Computed values

At the transition-state theory on r²SCAN+rVV10 (no better than guessing on published processes) level, the initial uptake of RuO4 after the inhibitor 1,3-dimethylimidazol-2-ylidene (100 Pa; a layer with a one-molecule gap in each cell wherever it stays) on clean Ru(0001) vs. SiOCH modelled as methylated a-SiO2 with 2.8 Si-CH3/nm² and 1.4 OH/nm² (precursor pressure of 10 Pa) (remark: this method missed its lab check on sticking probabilities; first steps on ideal surfaces, not a film's selectivity; one patch of a glass that a learned potential made; the slab may have a lower form; this approach missed its lab check on selectivity; uptake on Ru(0001) may be too high; uptake on SiOCH may be too low) shows a log10 of the relative uptake rate on Ru(0001) versus SiOCH at 150 °C of 13.2, a log10 of the relative uptake rate on Ru(0001) versus SiOCH at 250 °C of 11.5 and a log10 of the relative uptake rate on Ru(0001) versus SiOCH at 350 °C of 10.2.